Simulation summary

Crystal, Case, Method, Remark, "log10 uptake-rate ratio, W(110) over SiO₂, at 150 °C (lower bound)", "Upper limit of the common logarithm of the uptake rate on W(110) divided by that on SiO₂, 150 °C"
W(110) (clean) vs. a-SiO₂ (4.1 OH nm⁻²), "initial uptake of HfCl4 after the inhibitor HCOOH (100 Pa; a layer with a one-molecule gap in each cell wherever it stays), precursor gas at 10 Pa", transition-state theory on rev-vdW-DF2//r²SCAN+rVV10 (no better than guessing on published processes), "this method missed its lab check on sticking probabilities; first steps on ideal surfaces, not a film's selectivity; one patch of a glass that a learned potential made; the limits are for a further step that takes 1 s or no time; the slab has a lower form; this approach missed its lab check on selectivity; uptake on SiO2 may be too low; uptake on W(110) is rough", -10.9, 1.3